Simulation summary

ωB97M-V//PBE0-D3(BJ) gives the gas-phase reaction [BMe2(OH)]2 → 2 BMe2(OH) (remark: not checked against measurements; the dimer is a loose pair) a ΔH_298K of dissociation of 20.0 kJ/mol, a Gibbs free energy change of the reaction at 298 K and 1 bar of -22 kJ/mol, a Gibbs free energy change of the reaction at 500 K and 1 bar of -54 kJ/mol and a Gibbs free energy change of the reaction at 700 K and 1 bar of -85 kJ/mol.
ωB97M-V//PBE0-D3(BJ) predicts that the gas-phase reaction [CaI2]2 → 2 CaI2 (remark: not checked against measurements) has a ΔH_298K of dissociation of 193.3 kJ/mol, a Gibbs free energy change of the reaction at 298 K and 1 bar of 146 kJ/mol, a Gibbs free energy change of the reaction at 500 K and 1 bar of 113 kJ/mol and a Gibbs free energy change of the reaction at 700 K and 1 bar of 80 kJ/mol.
PBE0-D3(BJ) gives the gas-phase reaction [ZnMeI]2 → 2 ZnMeI (remark: not checked against measurements) a ΔH_298K of dissociation of 58.6 kJ/mol and a ΔrS(298 K, 1 bar) of 116 J/(mol K).
ωB97M(2)//PBE0-D3(BJ) gives the gas-phase reaction [V(SMe)4]2 → 2 V(SMe)4 (remark: not checked against measurements; a ground state's spin is unsure) a ΔH_298K of dissociation of 141.4 kJ/mol.
r²SCAN-D4//PBE0-D3(BJ) predicts that the gas-phase reaction [SnCl4]2 → 2 SnCl4 (remark: the dimer is a loose pair) has a ΔH_298K of dissociation of 11.5 kJ/mol.
ωB97M(2)//PBE0-D3(BJ) predicts that the gas-phase reaction [InMe2F]2 → 2 InMe2F has a ΔH_298K of dissociation of 192.8 kJ/mol.
r²SCAN-D4//PBE0-D3(BJ) predicts that the gas-phase reaction [YF3]2 → 2 YF3 (remark: not checked against measurements) has a ΔH_298K of dissociation of 251.2 kJ/mol.
ωB97M-V//PBE0-D3(BJ) gives the gas-phase reaction Ru3(CO)12 → 3 Ru(CO)4 (remark: not checked against measurements) a dissociation enthalpy (T = 298 K) of 371.0 kJ/mol.
ωB97M(2)//PBE0-D3(BJ) predicts that the gas-phase reaction [Ga(iBu)3]2 → 2 Ga(iBu)3 (remark: the dimer is a loose pair) has a ΔH_298K of dissociation of 27.5 kJ/mol.
PBE0-D3(BJ) predicts that the gas-phase reaction [Sc(tBu)3]2 → 2 Sc(tBu)3 (remark: not checked against measurements; the functionals disagree widely; a species has a lower, rearranged form) has a ΔH_298K of dissociation of 108.8 kJ/mol and a ΔrS(298 K, 1 bar) of 253 J/(mol K).
PBE0-D3(BJ) predicts that the gas-phase reaction Mo2F10 → 2 MoF5 (remark: not checked against measurements; a ground state's spin is unsure) has a dissociation enthalpy (T = 298 K) of 100.1 kJ/mol and an entropy change of the reaction at 298 K and 1 bar of 208 J/(mol K).
ωB97M-V//PBE0-D3(BJ) gives the gas-phase reaction Cu4Cl4 → 4 CuCl (remark: not checked against measurements) a dissociation enthalpy (T = 298 K) of 724.7 kJ/mol.
ωB97M(2)//PBE0-D3(BJ) gives the gas-phase reaction [Mg(NiPr2)2]2 → 2 Mg(NiPr2)2 (remark: not checked against measurements) a ΔH_298K of dissociation of 176.6 kJ/mol.
CCSD(T)//PBE0-D3(BJ) gives the gas-phase reaction Cu2(Me-amd)2 → 2 Cu(Me-amd) (Me-amd: N,N'-dimethylacetamidinate) (remark: not checked against measurements) a dissociation enthalpy (T = 298 K) of 440.0 kJ/mol.
PBE0-D3(BJ) gives the gas-phase reaction [ZnCl(OMe)]2 → 2 ZnCl(OMe) (remark: not checked against measurements) a ΔH_298K of dissociation of 182.3 kJ/mol and a ΔrS(298 K, 1 bar) of 170 J/(mol K).
r²SCAN-D4//PBE0-D3(BJ) predicts that the gas-phase reaction [GaMe2F]2 → 2 GaMe2F has a ΔH_298K of dissociation of 164.3 kJ/mol.